First-principles data

metathesis reaction HfH₂I₂ + BH₃ → HfH₃I + BH₂I in the gas phase by ωB97X-D3(BJ) -> reacting Hf-I bond length in reactant 1 2.65 Å, Mayer bond order in reactant 1 of the Hf–I bond involved in the reaction 1.20, Hirshfeld charge of Hf in the first reactant 0.55 e, B–H interatomic distance for the bond undergoing reaction in the second reactant 1.20 Å, Mayer bond order (MBO) of the reactive B–H bond in the second reactant 0.98, net atomic charge of B in the second reactant from Hirshfeld analysis 0.18 e
gas-phase ligand exchange Hf(N(CH3)2)4 + AlI3 → Hf(N(CH3)2)3I + Al(N(CH3)2)I2 by ωB97X-D3(BJ) -> length of the newly formed Hf–I bond in the first product 2.74 Å, Mayer bond order of the new Hf-I bond in the first product 0.99, first product's Hirshfeld charge on hafnium 0.60 e, r_Al–N (new bond in product 2) 1.76 Å, Mayer's bond order for the new aluminum-nitrogen bond in the second-listed product 1.26, q(Al) (Hirshfeld, second product) 0.43 e
metathesis reaction HfI₄ + Zn(C₂H₅)₂ → Hf(C₂H₅)I₃ + Zn(C₂H₅)I in the gas phase by ωB97X-D3(BJ) -> reacting Hf-I bond length in reactant 1 2.64 Å, Mayer bond order in reactant 1 of the Hf–I bond involved in the reaction 1.26, Hirshfeld charge of Hf in the first reactant 0.39 e, Zn–C interatomic distance for the bond undergoing reaction in the second reactant 1.96 Å, Mayer bond order (MBO) of the reactive Zn–C bond in the second reactant 0.97, net atomic charge of Zn in the second reactant from Hirshfeld analysis 0.48 e